Ba$_3$SrTa$_2$Se$_9$ [P$\bar{3}$m1] was studied in PBEsol, where its frequency of the lowest Γ-point optical mode (negative values denote imaginary frequencies) equals -91.88 1/cm.
Within r2SCAN+SOC, Fe$_3$Al$_2$Si [P$\bar{3}$m1] is found to have a magnetic moment per atom of 0.2 μ_B/atom.
Within r2SCAN, BeCdSn$_2$As$_4$ [I$\bar{4}$] is found to have a harmonic mean of the directional hole effective masses of 0.097 m₀.
Within PET-OMat-S (machine-learned potential), Ag2CdSnS2Se2 [Fmm2] is found to have a frequency of the lowest Γ-point optical mode (negative values denote imaginary frequencies) of 35.18 1/cm.